Simulation summary

With optB86b-vdW, we obtain for HfVTi<sub>2</sub>N<sub>4</sub> (#25) an electronic DOS in a window of about ±0.2 eV centered on the Fermi energy of 0.560 states/eV per atom.
Calculations on CsBiS2 (R3m) with vdW-DF2 yield a theoretical direct band gap of 1.485 eV. Measurements on CsBiS2 (β, CsSbS2 type, P21/c) find a band gap of 1.43 eV.
With RPA@r²SCAN, we obtain for ZnTiF<sub>6</sub> (#225) a ΔH<sub>f</sub> of -3.10 eV/atom.
Calculations on Ag2HgGeS2Te2 (C2) with optPBE-vdW yield a ΔH<sub>f</sub> of -0.16 eV/atom.
Calculations on Ti3Au (I4/mmm) with hybrid DFT (HSE06) yield an electronic DOS in a window of about ±0.2 eV centered on the Fermi energy of 0.897 states/eV per atom.
With HISS, we obtain for MgFeGa (#107) (remark: not the ground state; doubtful: it relaxed to a cell whose proportions differ from the given one's by over 8%) a net spin moment of 0.92 μB per atom.
With DFT (PBEsol), we obtain for RbScGeBr<sub>3</sub>Cl<sub>3</sub> (#1) a ΔH<sub>f</sub> of -1.63 eV/atom.
With DFT (r2SCAN), we obtain for NbW<sub>3</sub> (#131) a basal-plane resistivity due to electron-phonon scattering at room temperature of 31.07 micro-ohm cm, a c-axis ρ<sub>e</sub>-ph at room temperature of 31.14 micro-ohm cm, a total EPC strength λ of 0.658 and an electronic mean free path ℓ at room temperature of 4.632 nm.
Calculations on Cu2SnTe3 (Imm2) (+0.8% biaxial strain in the (001) plane) with DFT (PBEsol) yield an electronic DOS in a window of about ±0.2 eV centered on the Fermi energy of 0.151 states/eV per atom, a ΔE vs. the undeformed cell of 0.668 meV atom⁻¹ and an average in-plane stress (tensile positive) of 0.473 GPa.
Calculations on CaMgSi (#216) with PBEsol+D3 (remark: without LO-TO splitting) yield a highest phonon wavenumber at q = 0 (without LO–TO splitting) of 285 cm⁻¹.
Calculations on Cd3HgZn2S6 (P3m1) with LC-ωPBE yield a theoretical direct band gap of 6.726 eV.
With r²SCAN+rVV10, we obtain for YCuIn (C2/m) a ΔH<sub>f</sub> of -0.46 eV/atom.